DFT results

* NH2/NH-terminated a-Si3N4 (4.3 and 4.3 nm⁻², respectively) versus OH-terminated a-SiO2 (4.1 nm⁻²), initial uptake of tricarbonyl(trimethylenemethane)ruthenium after the inhibitor trimethoxy(propyl)silane (100 Pa; a layer with a one-molecule gap in each cell wherever it stays), precursor at 10 Pa: transition-state theory on rev-vdW-DF2//r2SCAN+rVV10 (no better than guessing on published processes) (remark: this method missed its lab check on sticking probabilities; first steps on ideal surfaces, not a film's selectivity; one patch of a glass that a learned potential made; the limits are for a further step that takes 1 s or no time; the reference surface relaxed to a lower form; the slab has a lower form; this approach missed its lab check on selectivity) lower limit of log10 of the uptake rate on Si3N4 over that on SiO2 at 150 °C -6.4, lower limit of log10 of the uptake rate on Si3N4 over that on SiO2 at 250 °C -6.5, lower limit of log10 of the uptake rate on Si3N4 over that on SiO2 at 350 °C -5.2, log10(r_Si3N4/r_SiO2) upper bound (150 °C) -1.2, log10(r_Si3N4/r_SiO2) upper bound (250 °C) 1.4, log10(r_Si3N4/r_SiO2) upper bound (350 °C) 3.4